{"compound": "the product complex of the gas-phase ligand exchange WBr5 + SiH(CH3)3 → WHBr4 + SiBr(CH3)3", "system": "doublet", "method": "r2SCAN-D4//ωB97X-D3(BJ)", "remark": "not checked against measurements; strong spin-orbit coupling is left out", "enthalpy at 298 K relative to the separated reactants [kJ/mol]": -52.3}
{"compound": "the reactant complex of the gas-phase protolysis Nb(CH3)3Cl2 + N2H4 → Nb(NH2NH)(CH3)3Cl + HCl", "system": "singlet", "method": "PW6B95-D3(BJ)//ωB97X-D3(BJ)", "remark": "not checked against measurements", "enthalpy at 298 K relative to the separated reactants [kJ/mol]": -60.3}
{"compound": "reactant-complex minimum on the gas-phase potential energy surface for the protolysis Ga(CH₃)₃ + (CH₃)₃CNH₂ → Ga((CH₃)₃CNH)(CH₃)₂ + CH₄", "system": "S = 0", "method": "ωB97M-V//ωB97X-D3(BJ)", "remark": "not checked against measurements", "enthalpy at 298 K relative to the separated reactants [kJ/mol]": -81.2}
{"compound": "product complex (PC) for the ligand exchange TiH₃F(g) + SiH₄(g) → TiH₄(g) + SiH₃F(g)", "system": "S = 0", "method": "r2SCAN-D4//ωB97X-D3(BJ)", "remark": "not checked against measurements", "enthalpy at 298 K relative to the separated reactants [kJ/mol]": 48.4}